Simulation summary

* lanthanum scandium oxide (No. 11), neutral La vacancy, 30-atom host supercell: r2SCAN meta-GGA net spin magnetisation per cell 3 μB, maximum site-projected spin moment 0.739 μB
* Rb2ReCl6 (Fm-3m), neutral He interstitial, 36-atom cell: r²SCAN+D3(BJ)-ATM (remark: not the ground state) net spin magnetisation per cell 12 μB, maximum site-projected spin moment 2.065 μB